Computed values

intermetallic Au₆CuAl₂(001) surface (#69), 12.4-Å-thick slab; HSEsol; theoretical electronic band gap 0.00 eV
intermetallic Ta₂W₅ (#166); DFT-r2SCAN; lattice parameter a 4.522 Å; c 19.43 Å
ZnAlNO (Pca21), C substituting for N, 1 in 8; DFT-PBEsol; net spin magnetisation per cell 1 μ_B; maximum site-projected spin moment 0.392 μ_B
intermetallic LaFeAl₁₁ (#2), neutral Al vacancy (V_{Al}) (next to 8 Al and 2 Fe), 26-atom supercell, referenced to the pure elements; DFT-PBEsol; formation energy E_f 0.69 eV
Rb₃FeO₃ (rubidium iron oxide) (#12), F substituting for O (F_{O}) (5-fold site), 1 out of 12; mBEEF; net spin magnetisation per cell 1 μ_B; maximum site-projected spin moment 3.897 μ_B
intermetallic TaNb₂Mo₃(010) surface (#65), 9.2-Å-thick slab; BLYP; average DOS within approximately ±0.2 eV of the Fermi level 0.862 states/eV per atom
Pb₅SSe₃Te (#107); DFT-HSE06; formation enthalpy -0.55 eV/atom
KTlSe₃ (potassium thallium selenide) (#36), (110) surface, 18.0-Å-thick slab; PBEsol+D3; electron affinity 4.04 eV
HfTiMoSi₆ (hafnium titanium molybdenum silicide) (#3), neutral Mo on the Hf site (Mo_{Hf}), supercell of 36 atoms; BEEF-vdW; average DOS within approximately ±0.4 eV of the Fermi level 0.308 states/eV per atom
TaCoTe₂ (tantalum cobalt telluride) (#14), two-dimensional structure, 1L; rVV10; average DOS within approximately ±0.2 eV of the Fermi level 0.613 states/eV per atom
In₂SiS₃ (#2), two-dimensional structure, 3-layer slab; DFT (LDA); VBM depth below vacuum 5.02 eV
Sc2PBi (R3m), (11-20) surface, 3.7 Å film; DFT-HSE06 (remark: doubtful); theoretical electronic band gap 0.35 eV
Mo₃TaGe₄Si₄ (#6), Ga substituting for Si (Ga_{Si}) (next to 3 Ge, 3 Mo, 2 Si and 1 Ta), 6.25% Ga doping; DFT-PBEsol; average DOS within approximately ±0.4 eV of the Fermi level 0.260 states/eV per atom
RbK₂Cl₃ (rubidium potassium chloride) (#71), (010) surface, 6.4-Å-thick slab; PBE0@PBE; theoretical smallest valence-to-conduction band gap at the same k-point 6.789 eV
intermetallic Ir₂CoNi (#119); DFT-HSE06; average DOS within approximately ±0.2 eV of the Fermi level 0.689 states/eV per atom; ⟨v_F⟩ 4.631 10⁵ m/s
NaCaCoH6 (F-43m), neutral Na vacancy, 36-atom cell; LDA (VWN); net spin magnetisation per cell 1 μ_B; maximum site-projected spin moment 0.260 μ_B
NiAs-type CoSb (P63/mmc), (11-20) surface, 3.8 Å film; HISS; net magnetization 0.89 μB per atom
Hf₂ZrTiSe₈ (hafnium zirconium titanium selenide) (#12); HSE06+D3; alloy formation enthalpy from the R3̄m parent compounds Hf₃TiSe₈ and Zr₃TiSe₈ 0.475 meV atom⁻¹
intermetallic Ag₇Cu₂ (#148), neutral Ag vacancy (V_{Ag}) (next to 6 Ag and 6 Cu), supercell of 36 atoms; DFT-r2SCAN; mean outward NN displacement Δr around the defect -0.013 Å; max. displacement of host atoms 0.204 Å
B20 NiSi (P213), Be substituting for Si, 25% Be; DFT-PBEsol; average DOS within approximately ±0.4 eV of the Fermi level 0.317 states/eV per atom
MoPd5, (10-10) film, about 8 Å thick ({11-20} on the underlying hexagonal axes); DFT-r2SCAN; work function φ 4.74 eV
NaMgIrH₆ (sodium magnesium iridium hydride) (#216); DFT-HSE06; theoretical max. energy gap near E_F 4.663 eV; theoretical HOMO-LUMO energy gap ΔE_HL 4.663 eV
HgSnS (mercury tin sulfide) (#2), neutral interstitial S (Sᵢ), 36-atom supercell, referenced to the pure elements; DFT-HSE06 (remark: doubtful: it includes the strain energy of another functional's geometry); formation energy E_f 0.43 eV
intermetallic Ru₂FeAl (#166), Mn substituting for Ru (Mn_{Ru}), 1 out of 16; DFT-HSE06 (remark: doubtful); energy of substitution 0.21 eV